transition-state theory on HSE06-D3(BJ)//r2SCAN+rVV10 (no better than guessing on published processes) predicts that the initial uptake of Ge2H6 with no inhibitor on clean germanium (100) with p(2×2) buckled dimers versus amorphous SiO2 with OH groups at a density of 4.1 nm⁻² (gas-phase precursor at a pressure of 10 Pa) (remark: r2SCAN+rVV10 missed its lab check on sticking probabilities; first steps on ideal surfaces, not a film's selectivity; one patch of a glass that a learned potential made; the slab has a lower form; this approach missed its lab check on selectivity; uptake on bare Ge is rough) has a log10 S at 400 °C (S being the uptake rate on bare Ge divided by that on SiO2) of 11.0, a log10 S at 500 °C (S being the uptake rate on bare Ge divided by that on SiO2) of 9.6 and a log10 S at 600 °C (S being the uptake rate on bare Ge divided by that on SiO2) of 7.9.